Relaxed structures from a DFT study of interstitial H near the interface of amorphous Al2O3 on SnO(001)

They can include metastable forms and reference structures, such as a clean host or a free molecule. Learned potentials proposed many of the starting structures, and made any amorphous part.

A periodic cell (Al100HO246Sn96, charge -1), relaxed in HSE06+D3(BJ):
443
Lattice="10.7281 10.7281 0 -10.7281 10.7281 0 0 0 28.4067" pbc="T T T"
Sn 1.734 2.034 1.746
Sn 4.526 4.643 1.701
Sn -0.792 4.737 1.68
Sn -3.577 7.398 1.683
Sn 7.151 7.397 1.684
Sn -1.033 10.119 1.704
Sn 9.695 10.119 1.703
Sn -3.653 12.719 1.707
Sn 7.075 12.718 1.706
Sn 1.732 12.762 1.747
Sn 4.525 15.373 1.7
Sn -0.793 15.463 1.681
Sn 1.818 7.459 1.867
Sn -6.442 10.017 1.889
Sn 4.286 10.017 1.89
Sn 1.819 18.187 1.866
O -2.195 3.383 2.741
O -2.195 14.111 2.744
O -4.813 5.98 2.831
O 3.227 6.048 2.822
O 5.914 5.98 2.832
O -2.128 6.069 2.808
O 0.345 8.803 2.841
O -2.128 16.797 2.809
O 3.227 16.777 2.823
O 0.346 19.53 2.84
O 0.287 0.746 2.859
O 3.172 3.352 2.908
O 0.567 6.122 2.912
O -5.023 8.661 2.853
O 5.705 8.66 2.854
O -2.331 8.753 2.917
O 8.398 8.752 2.916
O -5.09 11.344 2.862
O 5.637 11.344 2.864
O 0.287 11.473 2.861
O 3.17 14.081 2.906
O 0.568 16.849 2.911
O 0.478 3.427 2.958
O -7.777 11.402 2.986
O -2.415 11.445 2.953
O 2.95 11.403 2.987
O 8.314 11.445 2.953
O -4.877 14.025 2.953
O 5.85 14.025 2.951
O 0.477 14.154 2.959
O -7.703 8.701 3.155
O 3.025 8.701 3.156
Sn -0.973 2.073 4.012
Sn -3.491 4.685 3.967
Sn 1.854 4.709 4.043
Sn -0.921 7.416 4.007
Sn -3.685 10.056 4.039
Sn 7.044 10.056 4.04
Sn -0.973 12.8 4.014
Sn -3.491 15.413 3.97
Sn 1.853 15.437 4.043
Sn -0.919 18.144 4.006
Sn -6.212 7.298 4.061
Sn 4.515 7.296 4.06
Sn -9.125 10.116 4.103
Sn 1.602 10.116 4.104
Sn -6.301 12.738 4.07
Sn 4.426 12.739 4.068
Sn 1.764 1.932 6.536
Sn -0.816 4.639 6.514
Sn 4.548 4.606 6.532
Sn -3.548 7.341 6.522
Sn 1.813 7.295 6.523
Sn 7.183 7.34 6.519
Sn -6.345 9.979 6.533
Sn -0.985 10 6.528
Sn 4.385 9.98 6.527
Sn 9.745 10.002 6.519
Sn -3.609 12.704 6.529
Sn 1.753 12.662 6.536
Sn 7.117 12.701 6.517
Sn 4.544 15.342 6.528
Sn -0.819 15.362 6.522
Sn 1.821 18.023 6.523
O 0.349 0.592 7.642
O 3.18 3.248 7.636
O -2.188 3.316 7.619
O 3.221 5.934 7.636
O -2.14 6.001 7.615
O 5.909 5.975 7.65
O 0.388 8.636 7.601
O -4.965 8.663 7.641
O 5.763 8.662 7.632
O -5.018 11.34 7.61
O 0.348 11.318 7.645
O 5.707 11.344 7.606
O -2.19 14.043 7.641
O 3.171 13.986 7.625
O -2.139 16.729 7.616
O 3.227 16.667 7.649
O 0.396 19.368 7.587
O 0.486 3.273 7.702
O -4.819 5.98 7.659
O 0.548 5.956 7.688
O -7.641 8.613 7.735
O 3.084 8.616 7.725
O -2.286 8.678 7.74
O 8.449 8.681 7.731
O -7.705 11.295 7.697
O 3.023 11.301 7.691
O -2.341 11.363 7.68
O 8.392 11.367 7.67
O 0.479 13.997 7.719
O 5.857 14.027 7.734
O 0.556 16.678 7.678
O -4.867 14.023 7.753
Sn -0.926 1.944 8.791
Sn -3.495 4.649 8.795
Sn 1.866 4.602 8.804
Sn -6.226 7.29 8.807
Sn -0.865 7.306 8.801
Sn 4.5 7.291 8.798
Sn -9.027 9.957 8.804
Sn -3.661 10.016 8.806
Sn 1.705 9.96 8.803
Sn 7.071 10.014 8.807
Sn -6.279 12.651 8.823
Sn -0.925 12.669 8.81
Sn 4.444 12.654 8.806
Sn 1.861 15.331 8.807
Sn -3.497 15.387 8.804
Sn -0.86 18.042 8.798
Sn -0.796 4.484 11.24
Sn 1.915 7.154 11.275
Sn -3.569 7.327 11.306
Sn 7.177 7.301 11.285
Sn -6.317 9.902 11.347
Sn -0.985 9.915 11.279
Sn 4.44 9.926 11.34
Sn 9.725 9.927 11.307
Sn -8.93 12.507 11.262
Sn 1.784 12.511 11.262
Sn 7.116 12.67 11.304
Sn -0.85 15.217 11.321
Sn -6.073 15.306 11.312
Sn 4.615 15.286 11.281
Sn 1.903 17.887 11.298
Sn -3.6 12.663 11.393
O -2.02 16.788 12.173
O -2.107 5.928 12.316
O 5.795 6.102 12.254
O 0.421 8.467 12.33
O -7.532 13.816 12.328
O 3.243 13.863 12.284
O 0.424 19.195 12.342
O 0.336 0.459 12.397
O 0.511 3.127 12.415
O -2.161 3.257 12.416
O 0.556 5.806 12.42
O 3.201 5.774 12.418
O -4.767 5.964 12.436
O -2.334 11.243 12.449
O 0.364 11.155 12.356
O -5.013 11.318 12.447
O 8.372 11.307 12.422
O 5.712 11.378 12.406
O 3.284 16.547 12.431
O -7.613 8.493 12.539
O 3.132 8.494 12.491
O -4.92 8.652 12.475
O 5.842 8.74 12.493
O -7.711 11.162 12.489
O 3.037 11.199 12.502
O 0.562 13.819 12.477
O 0.613 16.509 12.456
O -2.222 8.566 12.608
O -2.123 13.944 12.563
O -4.896 14.01 12.645
O 5.89 14.033 12.56
O 8.523 8.659 12.68
Sn -0.822 7.17 13.35
Sn -0.847 17.908 13.354
Sn 1.934 4.408 13.503
Sn 1.946 15.138 13.517
Sn -0.894 1.87 13.591
Sn -3.46 4.611 13.606
Sn 4.583 7.192 13.608
Sn 1.733 9.848 13.592
Sn -9.029 9.86 13.614
Sn -0.838 12.52 13.65
Sn 4.444 12.625 13.617
Sn -6.197 7.207 13.66
Sn -3.646 10.016 13.662
Sn 7.091 10.029 13.652
Sn -6.312 12.581 13.658
Sn -3.488 14.732 14.105
H -3.506 12.961 14.67
O -0.264 4.557 15.642
O -0.254 15.272 15.652
Al -0.336 6.514 15.88
Al -0.335 17.239 15.872
O 1.497 6.253 16.061
O 1.499 16.98 16.064
O -7.649 8.79 16.445
O 3.075 8.796 16.448
Al 1.364 4.523 16.513
Al 1.373 15.253 16.528
O 0.093 8.191 16.673
O 0.095 18.921 16.672
O -1.789 6.057 16.933
Al 1.867 7.711 16.949
O -1.774 16.783 16.941
O 2.573 3.472 17.036
O 2.582 14.201 17.047
Al 1.865 18.44 16.952
Al -1.193 4.389 17.129
Al -1.176 15.118 17.148
O 0.552 1.604 17.336
O -1.841 10.771 17.329
O 8.884 10.771 17.329
O 0.557 12.334 17.342
O -2.088 2.975 17.614
Al -0.86 9.288 17.649
Al -6.866 9.778 17.6
Al 3.862 9.778 17.604
O -2.077 13.708 17.628
Al -0.86 20.016 17.648
O -4.899 14.768 17.676
O 5.815 14.763 17.693
Al -8.553 12.727 17.822
Al 2.18 12.728 17.83
Al -1.038 1.518 17.904
O -7.355 11.421 17.909
O 3.375 11.42 17.915
Al -1.035 12.244 17.904
O -2.42 8.54 17.979
O 8.31 8.54 17.981
O -5.076 9.406 17.988
O 5.653 9.404 17.99
O 0.291 4.712 18.064
O 0.306 15.44 18.077
Al -3.394 10.216 18.193
Al 7.334 10.213 18.196
Al -2.367 6.85 18.391
Al -3.76 13.704 18.393
Al 6.964 13.706 18.4
Al -2.364 17.577 18.393
O -6.35 6.683 18.505
O 4.38 6.68 18.502
O 1.734 7.105 18.655
O -4.018 11.963 18.716
O 6.709 11.962 18.718
O 1.733 17.836 18.658
O -3.966 6.635 18.928
O -3.964 17.362 18.926
Al -4.992 5.146 19.03
Al -5.188 7.903 18.982
Al 5.541 7.901 18.981
Al -4.992 15.874 19.021
O -7.663 9.314 19.125
O 3.068 9.311 19.129
O -0.021 9.428 19.217
O -0.022 20.157 19.217
Al 0.5 5.92 19.369
Al 0.503 16.653 19.377
O -1.144 1.229 19.623
O -1.267 6.194 19.595
O -1.142 11.953 19.623
O -1.266 16.92 19.599
Al 3.232 6.165 19.696
O -8.524 12.675 19.686
O 2.206 12.675 19.693
Al 3.234 16.896 19.701
O -3.655 4.081 19.825
Al -7.714 11.007 19.822
Al 3.014 11.005 19.826
O -3.662 14.806 19.82
Al 1.581 8.578 19.932
Al 1.581 19.309 19.933
O -3.054 10.115 19.978
O 7.675 10.114 19.98
O 1.888 5.022 20.203
O 1.891 15.755 20.214
O 4.557 5.139 20.428
O 4.559 15.872 20.435
Al -1.191 10.084 20.455
Al 9.536 10.083 20.456
Al -4.308 11.504 20.477
Al 6.42 11.504 20.478
O -5.047 8.395 20.709
O 5.681 8.394 20.708
O -6.17 11.32 20.656
O 4.559 11.319 20.66
Al 2.093 3.312 20.808
O 0.544 7.282 20.78
Al 2.094 14.042 20.812
O 0.545 18.013 20.783
O 2.992 7.354 21.039
O 2.993 18.086 21.042
Al -0.745 2.018 21.091
O -8.844 9.999 21.088
O 1.883 9.997 21.088
Al -0.745 12.746 21.091
O -1.793 8.471 21.312
O -1.794 19.198 21.313
Al -1.314 6.687 21.364
O -4.485 13.016 21.437
O 6.244 13.017 21.437
Al -1.315 17.414 21.367
Al -3.504 9.006 21.531
Al 7.223 9.005 21.531
O 0.566 3.064 21.589
Al -3.487 3.881 21.584
O 0.566 13.793 21.59
Al -3.489 14.608 21.581
O -1.884 3.147 21.826
O -0.668 11.125 21.843
O 10.06 11.125 21.842
O -7.173 13.896 21.804
O -1.885 13.876 21.823
O 3.557 13.898 21.807
O -2.86 5.804 21.906
Al -6.271 7.921 21.912
Al 4.455 7.92 21.909
O -2.861 16.531 21.904
Al -6.11 12.525 21.967
Al 4.618 12.526 21.969
Al 1.484 6.425 22.068
O -3.886 10.675 22.106
O 6.842 10.674 22.107
Al 1.486 17.153 22.07
Al 4.335 4.842 22.215
Al 4.335 15.571 22.221
O -0.15 5.59 22.343
O -0.15 16.318 22.344
O -5.743 6.489 22.725
O 4.984 6.488 22.721
Al -8.638 9.472 22.739
Al 2.089 9.472 22.739
Al -0.624 3.909 22.911
O 2.627 5.287 22.897
Al -0.625 14.637 22.91
O 2.628 16.016 22.902
O -6.878 9.211 22.962
O 3.849 9.21 22.96
O -4.725 15.046 23.005
O 6.004 15.047 23.008
Al -4.004 6.348 23.134
O -3.83 8.235 23.09
O 6.896 8.234 23.089
Al -4.006 17.074 23.132
O 1.49 7.839 23.226
O 1.491 18.568 23.227
Al -0.234 0.566 23.558
Al -3.36 11.334 23.612
Al -0.234 11.295 23.558
Al 7.369 11.334 23.613
O -6.346 11.802 23.552
O 4.383 11.802 23.553
O -9.371 10.603 23.835
O 1.357 10.603 23.835
O -0.239 2.293 23.908
O -0.24 13.022 23.908
O -1.8 10.676 24.111
O 8.929 10.676 24.111
O -3.446 12.991 24.12
O 7.281 12.99 24.122
O -1.614 4.393 24.329
Al 4.658 9.972 24.35
O -1.613 15.122 24.329
Al -6.07 9.973 24.351
Al 2.653 4.818 24.623
O -6.74 14.389 24.644
O 3.988 14.39 24.645
Al 2.653 15.546 24.626
Al -4.876 14.07 24.667
Al 5.853 14.07 24.669
O -3.592 6.624 24.836
O -4.325 10.39 24.818
O 6.403 10.389 24.818
O -3.594 17.351 24.834
Al 1.449 7.434 24.93
Al -3.806 8.432 24.89
Al 6.922 8.431 24.889
Al 1.449 18.162 24.931
Al -7.003 12.547 25.087
Al 3.726 12.546 25.088
O 1.07 4.291 25.186
O -5.599 8.401 25.248
O 5.128 8.4 25.247
O 1.07 15.019 25.189
Al -2.346 2.985 25.406
O 2.888 6.425 25.406
O -0.057 6.708 25.447
Al -2.346 13.713 25.405
O 2.888 17.154 25.409
O -0.057 17.436 25.447
Al 0.482 2.539 25.546
Al 0.482 13.267 25.547
O -7.133 10.61 25.624
O 3.595 10.609 25.624
Al -0.644 5.017 25.684
O -8.645 12.551 25.682
O 2.083 12.55 25.682
Al -0.644 15.745 25.684
O 1.433 8.897 25.803
Al -9.052 10.715 25.795
Al 1.676 10.715 25.795
O 1.433 19.626 25.804
O -0.052 0.568 25.928
O -3.753 4.019 25.885
Al -1.655 10.585 25.893
Al 9.074 10.585 25.892
O -0.052 11.296 25.928
O -5.443 12.758 25.878
O 5.286 12.757 25.879
O -3.753 14.747 25.883
O -2.263 8.847 26.006
O 8.464 8.846 26.005
Al -3.669 5.703 26.332
Al -6.411 7.204 26.293
Al 4.316 7.203 26.292
Al -3.67 16.43 26.331
O -0.88 3.308 26.428
Al -4.423 11.461 26.417
Al 6.305 11.46 26.417
O -2.719 11.893 26.416
O 8.009 11.892 26.417
O -0.881 14.036 26.428
Al -1.136 7.54 26.65
Al -1.136 18.267 26.65
O -1.96 5.964 26.836
O -1.961 16.692 26.835
O -5.184 6.217 26.978
O 5.544 6.217 26.977
O -7.308 8.234 27.429
O 3.419 8.233 27.428
Al -6.858 9.989 27.388
Al 3.87 9.988 27.387
Al 1.593 8.678 27.596
O -5.22 10.504 27.578
O 5.508 10.502 27.578
Al 1.594 19.406 27.597
O -8.61 10.399 27.671
O 2.118 10.398 27.671
O -0.054 8.137 27.861
O -0.054 18.866 27.861
